a 6-layer stack of MoS2 in AbA BcB CaC AbA BcB CaC stacking, sites lettered from the bottom, anions in capitals by HSE06 on r2SCAN+rVV10 geometries (remark: not checked against measurements) => ΔV (electrostatic potential averaged over atomic sites, layer 2 − layer 1, counted from the bottom) -43.1 mV, ΔV (electrostatic potential averaged over atomic sites, layer 3 − layer 2, counted from the bottom) -51.3 mV, ΔV (electrostatic potential averaged over atomic sites, layer 4 − layer 3, counted from the bottom) -51.8 mV, ΔV (electrostatic potential averaged over atomic sites, layer 5 − layer 4, counted from the bottom) -51.7 mV, ΔV (electrostatic potential averaged over atomic sites, layer 6 − layer 5, counted from the bottom) -56.7 mV
4-layer stack of BN in Ab Bc Cb Ba stacking, sites lettered from the bottom, anions in capitals by rev-vdW-DF2 (remark: not checked against measurements) => ΔV (electrostatic potential averaged over atomic sites, layer 2 − layer 1, counted from the bottom) 160.8 mV, ΔV (electrostatic potential averaged over atomic sites, layer 3 − layer 2, counted from the bottom) 6.6 mV, ΔV (electrostatic potential averaged over atomic sites, layer 4 − layer 3, counted from the bottom) 105.0 mV
5-layer stack of WS2 in AbA CaC BcB CbC BcB stacking, sites lettered from the bottom, anions in capitals by rev-vdW-DF2 (remark: not checked against measurements) => ΔV (electrostatic potential averaged over atomic sites, layer 2 − layer 1, counted from the bottom) 68.9 mV, ΔV (electrostatic potential averaged over atomic sites, layer 3 − layer 2, counted from the bottom) 60.7 mV, ΔV (electrostatic potential averaged over atomic sites, layer 4 − layer 3, counted from the bottom) -0.3 mV, ΔV (electrostatic potential averaged over atomic sites, layer 5 − layer 4, counted from the bottom) -8.1 mV
a 4-layer stack of MoSe2 in AbA CaC BcB CbC stacking, sites lettered from the bottom, anions in capitals by rev-vdW-DF2 with spin-orbit coupling (remark: not checked against measurements) => ΔV (electrostatic potential averaged over atomic sites, layer 2 − layer 1, counted from the bottom) 63.4 mV, ΔV (electrostatic potential averaged over atomic sites, layer 3 − layer 2, counted from the bottom) 53.2 mV, ΔV (electrostatic potential averaged over atomic sites, layer 4 − layer 3, counted from the bottom) -9.0 mV
4 ML WSe<sub>2</sub> with layer sequence (AbA)(BcB)(AbA)(BaB), sites lettered from the bottom, anions in capitals by HSE06 on r2SCAN+rVV10 geometries (remark: not checked against measurements) => ΔV (electrostatic potential averaged over atomic sites, layer 2 − layer 1, counted from the bottom) -36.1 mV, ΔV (electrostatic potential averaged over atomic sites, layer 3 − layer 2, counted from the bottom) 44.1 mV, ΔV (electrostatic potential averaged over atomic sites, layer 4 − layer 3, counted from the bottom) -7.1 mV